PET-MAD-S 1.6 (machine-learned potential) predicts that the CaLa$_4$Y(110) surface (P4/mmm) (10.4 Å thick film) has a surface energy of 0.72 J/m².
vdW-DF2 predicts that the (100) surface of Rb5Cl4I (C2/m) (13.6 Å film) has a surface energy of 0.30 J/m².
GGA-PBEsol gives the LaNiCuAl$_2$(100) surface (P4/nmm) (10.6 Å thick film) a surface energy of 1.40 J/m².
GGA-PBEsol gives the Ru$_2$CoCu(11$\bar{2}$0) surface (P$\bar{6}$m2) (5.2 Å thick film) a surface energy of 2.94 J/m².
HSE gives the CsZnAs(11$\bar{2}$0) surface (P$\bar{6}$m2) (4.2 Å thick film) a surface energy of 0.26 J/m².
r²SCAN predicts that the V$_4$Pd$_5$(001) surface (I4/mmm) (3.7 Å thick film) has a surface energy of 1.94 J/m².
vdW-DF-cx gives the orthorhombic perovskite LaYO$_3$(100) surface (9.1 Å thick film) (remark: doubtful: it includes the strain energy of another functional's geometry) a surface energy of 1.30 J/m².
r²SCAN+D3(BJ)-ATM gives the HfRuSi(100) surface (Pnma) (12.7 Å thick film) a surface energy of 3.05 J/m².
r²SCAN gives the (010) surface plane of Br1 N3 Pb1 (#62) (4.2 Å thin film) a surface energy of 0.12 J/m².
DFT-LDA gives the LiScPdSn(110) surface (F$\bar{4}$3m) (4.6 Å thick film) (remark: doubtful: it includes the strain energy of another functional's geometry) a surface energy of 1.47 J/m².
r²SCAN predicts that the EuHgPb(10$\bar{1}$0) surface (P6$_3$mc) (17.2 Å thick film) (remark: doubtful: it includes the strain energy of another functional's geometry) has a surface energy of 0.78 J/m².
mBEEF predicts that the Na$_2$ZrSe$_3$(010) surface (C2/m) (6.0 Å thick film) (remark: doubtful: it includes the strain energy of another functional's geometry) has a surface energy of 0.82 J/m².